When tetragonal Ag<sub>3</sub>Ru<sub>4</sub>W (I4/mmm) is calculated with r²SCAN, the V/N is 15.1 Å³ per atom.
We ran PBEsol on monoclinic Ag<sub>2</sub>SiS<sub>3</sub> (P2<sub>1</sub>/c) ((001) plane strained biaxially by +3%) and found that its V/N is 21.0 Å³ per atom.